DFT results

We ran DFT (PBE) on Li-site Mn (MnLi) in LiRuGa4 (P4/mmm) (1/4 substitution) and found that its DOS within ~0.4 eV of E_F is 0.370 states/eV per atom, its spin polarization near the Fermi level is 4.99 %, its net spin magnetisation per cell is 1.953 μ_B and its maximum local spin moment is 2.133 μ_B.
We ran r2SCAN meta-GGA on ThCoAu (P63/mmc) and found that its mean atomic volume is 21.3 Å³/atom.